- Hf3ZrS8 (space group C2/m), -0.8% uniaxial strain along [001]: r2SCAN+rVV10 calculated smallest direct gap 1.074 eV